M-YTaO4 [C2/c] by r2SCAN meta-GGA => static dielectric constant ε0 18.7
rhombohedral BaB2O4 [R3c, rhombohedral] by HSE06 hybrid DFT => static dielectric constant ε0 8.2; vs experimental value: static permittivity 6.7 (β, in the basal plane, constant stress)
tetragonal TaO(AsO4) [P4/n, tetragonal] by r2SCAN meta-GGA => static dielectric constant ε0 14.6
orthorhombic BaLaScZrO6 [Pmc21, orthorhombic] by r2SCAN meta-GGA => static dielectric constant ε0 35.9